First-principles data

otherwise H-covered Si(110), band of the bend of SiH bonded to three Si (2 modes per cell) at the reacting site after the step GeH4(g) → GeH3* + H* (at two bonded surface atoms (bare Si and bare Si)), 1.3 nm² cell by rev-vdW-DF2 (remark: the product may have lower forms) -> mean harmonic wavenumber weighted by IR intensity 611 cm⁻¹
gas-phase TaCl₅⁺ production via e⁻ + TaCl₅(NH₃) → TaCl₅⁺ + NH₃ + 2e⁻ by PBE0-D3(BJ)//ωB97X-D3(BJ) (remark: not checked against measurements) -> thermochemical threshold E_th(0 K) 11.31 eV